| Crystal | Symmetry | Method | Theoretical difference between the minimum direct gap and the fundamental gap with the optimally tuned hybrid functional [eV] | Tuned SR EXX fraction [%] | Wannier function spread (tuning orbital) [Å²] |
|---|---|---|---|---|---|
| KCN (potassium cyanide) | C2/m | an optimally tuned hybrid (PBE-based) | 0.23 | 38.5 | 4.75 |
| beta-cristobalite silicon(IV) oxide | I-42d | an optimally tuned hybrid (PBE-based) | 0.00 | 40.0 | 1.23 |
| CaF2 (calcium difluoride) | P6/mmm | an optimally tuned hybrid (PBE-based) | 0.37 | 44.9 | 0.63 |